Simulation summary

amorphous SiO2 with 4.1×10¹⁴ OH/cm², reaction O-H* + HfI4 → O-HfI3* + HI at a full inhibitor layer of butylphosphonic acid (bound by BuPO3H2 + OH* → PC4H10O3* + H2O; 3.4 per nm²), less one molecule per cell,, 1.45 nm² supercell, gas pressure 10 Pa by transition-state theory on ωB97M-V//r²SCAN+rVV10 (remark: not checked against measurements; an unconfirmed saddle; one patch of a glass that a learned potential made; the separated products may be too high; the slab has a lower form; with estimated vibrations) → log10 of the site-normalised net rate (s⁻¹) at 150 °C, parallel reactions not considered -6.0, log10 of the site-normalised net rate (s⁻¹) at 250 °C, parallel reactions not considered -2.3, log10 of the site-normalised net rate (s⁻¹) at 350 °C, parallel reactions not considered 0.1
amorphous Si3N4 with 4.3 NH2 and 4.3 NH per nm², reaction N-H* + HfCp(NMe2)3 → N-Hf(C5H5)(NMe2)2* + HNMe2 (HfCp(NMe2)3 = (cyclopentadienyl)tris(dimethylamido)hafnium) at a full inhibitor layer of CF3COOH (bound by CF3COOH + NH2* → C2O2F3* + NH3; 3.4 per nm²), 1.16 nm² cell, gas at 10 Pa by transition-state theory on rev-vdW-DF2//r²SCAN+rVV10 (remark: not checked against measurements; from a constrained structure, not a true saddle; its edge-sharing tetrahedra may be unusually reactive; one patch of a glass that a learned potential made; the slab has a lower form; with estimated vibrations) → log10 of the site-normalised net rate (s⁻¹) at 150 °C, parallel reactions not considered -30.4, log10 of the site-normalised net rate (s⁻¹) at 250 °C, parallel reactions not considered -25.5, log10 of the site-normalised net rate (s⁻¹) at 350 °C, parallel reactions not considered -22.0